{"formula": "cubic La1 Rh1 Te1", "sg": "F-43m", "xc": "r²SCAN+rVV10", "ΔEf [eV per atom]": -1.3}
{"formula": "orthorhombic Ir5 Ru3", "sg": "Cmmm", "xc": "r²SCAN", "ΔEf [eV per atom]": 0.0}
{"formula": "rhombohedral Pd6 Pt1 Si1", "sg": "R-3", "xc": "r²SCAN", "ΔEf [eV per atom]": -0.2}
{"formula": "cubic Cl6 Cr1 Fr2 Na1", "sg": "Fm-3m", "xc": "r²SCAN+U+rVV10", "ΔEf [eV per atom]": -2.0}
{"formula": "Ni2InGa2", "sg": "P-3m1", "xc": "r²SCAN", "ΔEf [eV per atom]": -0.3}
{"formula": "hexagonal Co", "sg": "P6/mmm", "xc": "r²SCAN", "ΔEf [eV per atom]": 0.1, "expt.": "Co (face-centered cubic, Fm-3m): formation enthalpy 0.11 kcal/mol, or 0.00477 eV/atom (298 K, relative to hexagonal Co)"}
{"formula": "Ba2FeRhO6", "sg": "Fm-3m", "xc": "r²SCAN+U", "ΔEf [eV per atom]": -2.1}
{"formula": "Sc2AuZn3", "sg": "Fmmm", "xc": "r²SCAN", "ΔEf [eV per atom]": -0.5}
{"formula": "monoclinic Bi1 Fe1 O3", "sg": "Pm", "xc": "r²SCAN+U", "ΔEf [eV per atom]": -1.5}
{"formula": "hexagonal Ga1 Mn6 Sn5 Zr1", "sg": "P-6m2", "xc": "r²SCAN", "ΔEf [eV per atom]": -0.2}
{"formula": "trigonal Mg1 O6 Ti1 W1", "sg": "P-31c", "xc": "r²SCAN", "ΔEf [eV per atom]": -2.8}
{"formula": "Cr2BeB2", "sg": "P4/mbm", "xc": "r²SCAN", "ΔEf [eV per atom]": -0.4}
{"formula": "monoclinic C20H18", "sg": "C2", "xc": "r²SCAN+rVV10", "ΔEf [eV per atom]": 0.0}
{"formula": "Zr3TaFe8", "sg": "R3m", "xc": "r²SCAN", "ΔEf [eV per atom]": -0.2}
{"formula": "cubic Al2 C1 Ni1 Zr3", "sg": "Fd-3m", "xc": "r²SCAN", "ΔEf [eV per atom]": -0.8}
{"formula": "monoclinic Bi1 P2 Sc6 Te3", "sg": "C2/m", "xc": "r²SCAN", "ΔEf [eV per atom]": -1.4}